Simulation summary

ωB97M-V//ωB97X-D3(BJ) predicts that gaseous RuMe (name: methylruthenium) (remark: spin-contaminated) has a change in anion energy upon geometry optimization from the neutral structure of 0.00 eV.